| Compound | Symmetry | System | Theory | Remark | Result |
|---|---|---|---|---|---|
| Sc3RhAu2 | P4/mmm | (110) surface, 9.3 Å film | hybrid DFT (HSE06) | - | calculated band gap 0.00 eV |
| monoclinic CaLa2RuO6 | P2_1/c | - | hybrid DFT (HSE06) | doubtful | calculated widest gap near the Fermi level 1.984 eV |
| A15 Nb3Au | - | zirconium incorporated on the gold sublattice, x_Zr = 6.25% | DFT-PBEsol | - | density of states within about 0.4 eV of the Fermi level 1.112 states/eV per atom |
| tetragonal TiNi2Si2 | I4/mmm | - | HSE12 | - | density of states within about 0.4 eV of the Fermi level 0.429 states/eV per atom; shear modulus (Hill average) 60.46 GPa; Young's modulus (Hill average) 163.8 GPa; elastic constant C11 212.3 GPa; elastic constant C12 166.8 GPa; elastic constant C13 160.8 GPa |